Compound, Case, Theory, Remark, Bond length O-H [Å], Bond length O-Si [Å], Bond length O-In (to the adsorbate) [Å]
"SiO2(101) (α-cristobalite, single SiOH: 4.9 nm⁻²)", "surface O atom (bonded to H and Si, and to In of the adsorbate; 0.1 Å above the adsorbate-free surface's top heavy atom) beside the adsorbed product of the step In-O-H* + Hf(NMe2)4 → In-O-Hf(NMe2)3* + HNMe2 (earlier: InMe3 binds at O-H and loses Me as CH4, then H2O replaces the grafted group's Me with OH, releasing CH4 (twice)), surface coverage 0.61 nm⁻²", r2SCAN+rVV10, the product may have lower forms, 0.97, 1.66, 2.38